Computed values

Q: What does r2SCAN meta-GGA give for ScTiCoZn in #216?
A: The mass density is 5.72 g/cm³, the formation energy with respect to competing phases is 137 meV atom⁻¹, the cohesion energy is 3.99 eV atom⁻¹ and the Fermi-level density of states is 0.53 per eV per atom.

Task: estimate the r²SCAN+rVV10 result for ordered TlSe₀.₅S₀.₅ in #127.
Answer: net magnetization 0.00 μ_B/atom

Task: estimate the r²SCAN+D4 result for the (210) surface plane of mercuric sulfide (HgS) in #62.
Answer: surface formation energy 0.30 J/m²

Q: What does r²SCAN+U give for Cs2TlNiO3 in P-1?
A: The formation energy per atom is -1.17 eV atom⁻¹.

Task: estimate the r2SCAN meta-GGA result for LiSbSe2 in Fd-3m.
Answer: G 26 GPa and Young's modulus 64 GPa

Q: What does HSE06 hybrid DFT give for Na₂NiO₂ in #71 (temperature: 300)?
A: The lattice thermal conductivity along the c axis at 300 K (BTE, HSE06) is 9.37 W/(m K).

Task: estimate the r2SCAN meta-GGA result for CaCu₂Ga₈ in #139.
Answer: net magnetization 0.00 μ_B/atom

Q: What does anisotropic Eliashberg theory in r²SCAN give for Sc4BC4 in I4/mmm (spin-orbit: if heavy)?
A: The anisotropic Migdal–Eliashberg critical temperature T_c (r²SCAN, SOC-corrected where applicable) is 0.0 K.

Task: estimate the r²SCAN+rVV10 result for Fe₂RuTe₃Se₃ in #31.
Answer: computed E_gap 0.61 eV

Task: estimate the r²SCAN+rVV10 result for Cs₃ZrTeI₅ in #65.
Answer: net magnetization 0.00 μ_B/atom

Task: estimate the r2SCAN meta-GGA result for the (100) surface of RbAg2Au3 in Cmmm.
Answer: work function φ 3.48 eV

Q: What does r²SCAN+rVV10 give for ZnBeTe₂ in #115?
A: The formation energy per atom is -0.48 eV atom⁻¹.

Task: estimate the r²SCAN+rVV10 result for Y₄BiTe₄ in #164.
Answer: mass density 6.09 g/cm³, formation energy with respect to competing phases 64 meV atom⁻¹, cohesion energy 4.83 eV atom⁻¹ and Fermi-level density of states 0.18 per eV per atom

Q: What does HSE06 with spin-orbit coupling give for Rb₄Ba₃Bi(CO₃)₄SeF₃ in #25?
A: The offset of the smallest direct gap above the band gap from the HSE06 hybrid functional with spin-orbit interaction is 0.01 eV.

Q: What does r2SCAN meta-GGA give for the (100) surface plane of Cs₄BiSb₃ in #2?
A: The surface formation energy is 0.11 J/m².

Task: estimate the DFT (PBEsol) result for CaHf5TiTaCo7Sb7As in R3m.
Answer: mean atomic volume 18.4 Å3/atom